Formula & Symmetry & System & Theory & Remark & Result \\
\hline
Ni3Si & Pm-3m & substitutional iron on the nickel site & optB86b-vdW on r²SCAN geometries & not checked against measurements & solution energy of Fe relative to bulk Fe and bulk Ni 0.58 eV \\
an extra Y atom in fluorosilicate glass (SiOF) with 7% F & - & charge +1, Fermi level at mid-gap, mean over cells' lowest sites & PBEsol on r²SCAN geometries & not checked against measurements; the glass is a bond-switching model & E_sol (ref. bulk Y) -1.15 eV; incorporation energy relative to an isolated Y atom -5.76 eV \\
interstitial Au in amorphous La2O3 & - & in the 0 charge state, mean over the most stable site of each cell & HSE06 on r²SCAN geometries & not checked against measurements; a learned potential made the glass; charge or spin leaves the guest in some cells; the glass settled further in some cells & incorporation energy relative to an isolated Au atom -0.63 eV \\
Ta2N & P-31m & interstitial molybdenum atom & RPBE on r²SCAN geometries & not checked against measurements & dissolution energy of Mo, referenced to bulk Mo 6.99 eV \\
one additional Ni atom in normal-density a-SiO2 (bond-switching model) & - & +1 charge state, Fermi level at the middle of the gap, averaged over supercells using the most stable site in each & r²SCAN & not checked against measurements; the glass is a bond-switching model & E_sol (ref. bulk Ni) 2.41 eV; incorporation energy relative to an isolated Ni atom -2.18 eV \\
Ru2Al3 & I4/mmm & bound S–vacancy pair, with the vacancy on the Al site,, lowest-energy Al site, S coordinated by 4 Ru and 5 Al, vacancy formation energy included, S from H2S releasing H2, Al referenced to the pure element & r²SCAN+rVV10 on rescaled r²SCAN geometries & not checked against measurements & dissolution energy neglecting zero-point vibrations 0.85 eV; ΔE_sol (with r2SCAN ZPE correction) 0.77 eV \\
NiSi & Pnma & interstitial phosphorus atom, most stable configuration, P chemical potential from PH3 (reactant) and H2 (product) & r²SCAN+rVV10 on rescaled r²SCAN geometries & not checked against measurements; the lowest interstitial has a host atom off its site, which may take a high barrier to reach; in the undisturbed crystal it would dissolve less, bind to vacancies much more strongly and perhaps move faster & dissolution energy neglecting zero-point vibrations 2.62 eV; ΔE_sol (with r2SCAN ZPE correction) 2.44 eV \\
Mo & Im-3m & interstitial I, most stable site, I next to 9 Mo, host Mo displaced off the lattice sites, I taken from I2 gas & r²SCAN & not checked against measurements; the small cell strains the interstitial, raising its energy & dissolution energy neglecting zero-point vibrations 11.01 eV; ZPE-corrected solution energy 11.04 eV \\
NbSi2 & P6222 & substitutional tin on the niobium site, element-rich limits at μi = μi(pure element) or where a vacancy formation energy reaches zero, other compounds neglected & optB86b-vdW on r²SCAN geometries & not checked against measurements & heat of solution of bulk tin at the Nb-rich limit 5.07 eV; heat of solution of bulk tin at the Si-rich limit 3.47 eV \\
IrO2 & P42/mnm & bound S–vacancy pair, with the vacancy on the O site,, S neighboring 3 Ir and 1 O, vacancy creation included, reference states: S2(g) for added S, elemental oxygen for removed O & r²SCAN & not checked against measurements & dissolution energy neglecting zero-point vibrations 1.83 eV; ZPE-corrected solution energy 1.90 eV \\
TiSi & Pnma & bound I–vacancy pair, with the vacancy on the Ti site,, I next to 6 Si and 4 Ti, displaced Si neighbours, energy includes creating the vacancy, HI precursor with H2 by-product as I source, removed Ti to pure Ti & PBEsol on rescaled r²SCAN geometries & not checked against measurements & dissolution energy neglecting zero-point vibrations 5.53 eV; ΔE_sol (with r2SCAN ZPE correction) 5.55 eV \\
HfB2 & P6/mmm & bound N–vacancy pair, with the vacancy on the Hf site,, Hf vacancy creation plus N insertion beside 2 B, chemical potentials set by N2 gas and pure hafnium & r²SCAN & not checked against measurements & dissolution energy neglecting zero-point vibrations 7.34 eV; ZPE-corrected solution energy 7.37 eV \\
interstitial Ga in amorphous Al3O3N & - & in the 0 charge state, mean over the most stable site of each cell & r²SCAN & not checked against measurements; a learned potential made the glass; charge or spin leaves the guest in some cells & E_sol (ref. bulk Ga) 2.92 eV; incorporation energy relative to an isolated Ga atom 0.09 eV \\
Pd2Si & P-62m & Zn on Si's site, the lowest of the inequivalent sites & RPBE on r²SCAN geometries & not checked against measurements & solution energy of Zn relative to bulk Zn and bulk Si 0.44 eV \\
interstitial Mg in amorphous ZrSiO4 & - & +2 charge state, Fermi level at the middle of the gap, averaged over supercells using the most stable site in each & r²SCAN+rVV10 on r²SCAN geometries & not checked against measurements; a learned potential made the glass & E_sol (ref. bulk Mg) -3.83 eV; incorporation energy relative to an isolated Mg atom -5.65 eV \\
ScAl & Pm-3m & substitutional vanadium on the aluminum site, element-rich limits at μi = μi(pure element) or where a vacancy formation energy reaches zero, other compounds neglected & optB86b-vdW on r²SCAN geometries & not checked against measurements & heat of solution of bulk vanadium at the Sc-rich limit -0.12 eV; heat of solution of bulk vanadium at the Al-rich limit 0.83 eV \\